When AgLaPdPtAl₂ (space group P2/c) ((2,2) superlattice) is calculated with DFT-r2SCAN, the mean density of states in a window of roughly ±0.4 eV centred on E_F is 0.485 states/eV per atom.

We ran BEEF-vdW on Ta6AgAu (space group P4/mmm) (1 + 1 superlattice) and found that its mean density of states in a window of roughly ±0.4 eV centred on E_F is 0.905 states/eV per atom, its modulus of rigidity (Hill average) is 60.69 GPa, its Young's modulus (Voigt–Reuss–Hill average) is 163.1 GPa, its elastic stiffness coefficient c11 is 241.5 GPa, its elastic stiffness coefficient c12 is 165.3 GPa and its elastic stiffness coefficient c13 is 141.7 GPa.

We ran DFT-HSE06 on Mo4IrRhCo2 (space group P4/nmm) (2 + 2 superlattice) and found that its mean density of states in a window of roughly ±0.4 eV centred on E_F is 0.438 states/eV per atom.

When NbMoCN (space group P3̄m1) ((2,2) superlattice) is calculated with TM, the mean density of states in a window of roughly ±0.4 eV centred on E_F is 0.527 states/eV per atom.

We ran DFT (LDA) on TaIrP (space group Pnma) and found that its mean density of states in a window of roughly ±0.4 eV centred on E_F is 0.648 states/eV per atom.

When HfNbSi2C4 (space group Pm) (1 + 1 superlattice) is calculated with DFT-HSE06, the mean density of states in a window of roughly ±0.4 eV centred on E_F is 0.205 states/eV per atom.

We ran DFT (LDA) on GeSnC (space group I4₁md) and found that its mean density of states in a window of roughly ±0.4 eV centred on E_F is 0.347 states/eV per atom.

When Mo₂Ni₃Pt₃ (space group R3̄m) ((1,1) superlattice) is calculated with DFT-r2SCAN, the mean density of states in a window of roughly ±0.4 eV centred on E_F is 0.926 states/eV per atom and the spin polarisation of the electronic states near the Fermi level is 38.56 %.